With r2SCAN+rVV10, we obtain for the (111) face of GeScZn2 [P4/mmm] a work function of 4.15 eV.